rev-vdW-DF2 gives 3-layer WSe2 with AbA BcB CaC stacking (stacking read from the bottom up, capitals denote anions, electrostatically doped in a symmetric double-gate geometry, carrier temperature 300 K, ions clamped) (remark: not checked against measurements) a fraction of carriers in layer 1 from the bottom at an electron density of 1×10¹³ cm⁻² of 0.38, a fraction of carriers in layer 2 from the bottom at an electron density of 1×10¹³ cm⁻² of 0.43, a fraction of carriers in layer 3 from the bottom at an electron density of 1×10¹³ cm⁻² of 0.19, a fraction of carriers in layer 1 from the bottom at an electron density of 3×10¹³ cm⁻² of 0.37, a fraction of carriers in layer 2 from the bottom at an electron density of 3×10¹³ cm⁻² of 0.40 and a fraction of carriers in layer 3 from the bottom at an electron density of 3×10¹³ cm⁻² of 0.23.